Simulation summary

Formula  Case  Method  Remark  Result
bare Pnma-NiSi(010) (shortest cell edge along b)  surface Ni atom (bonded to 5 Si, and to Zr of the adsorbate; 1.3 Å below the adsorbate-free surface's top heavy atom) beside intact adsorbed ZrCl4, adsorbed at an areal density of 0.89/nm²  RPBE ΔSCF on r²SCAN+rVV10 geometries  its lab check passed, but had no case like this; the thin slab distorts; the surface is metastable, as it has a lower form; its calibration, in a metal, may not carry over; a bond of the surface opens  BE(Ni 2p3/2) relative to the Fermi edge with single-line experimental calibration 853.21 eV
clean (110) surface of NiAl  surface Ni atom (bonded to 6 Al and 4 Ni, and to Si of the adsorbate; 0.1 Å below the adsorbate-free surface's top heavy atom) beside reacted SiCl4 (split into Cl3Si (on Al and Ni) and Cl (on Al and Ni)), adsorbed at an areal density of 1.08/nm²  r²SCAN ΔSCF on r²SCAN+rVV10 geometries  its lab check passed, but had no case like this; other products may be lower  BE(Ni 2p3/2) relative to the Fermi edge with single-line experimental calibration 853.55 eV; XPS chemical shift of Ni 2p3/2 from the substrate component 0.67 eV; Ni 2p3/2 initial-state shift vs. the substrate line 0.64 eV; final-state (screening) contribution to the Ni 2p3/2 binding energy shift from the substrate line 0.03 eV